KScPuBr$_{6}$ [P$\bar{3}$1c, No. 163] by r2SCAN+U => enthalpy of formation -1.96 eV atom⁻¹
La8IrZn2 [C2/m] by r2SCAN meta-GGA => real part of the relative permittivity at 633 nm -11, ε$_{2}$ at 633 nm 25
CaAu$_{6}$Si$_{2}$ [P4/mmm, No. 123] by r2SCAN meta-GGA => bulk modulus B 118 GPa
HfTiFe [Imma, No. 74] by r2SCAN meta-GGA => magnitude of C$_{Q}$(Ti) 9.26 MHz, highest nuclear quadrupole resonance frequency of titanium 1.80 MHz, main component V$_{zz}$ of the EFG tensor at Fe -1.29 ×10²¹ V/m², η$_{Q}$(Fe) 0.45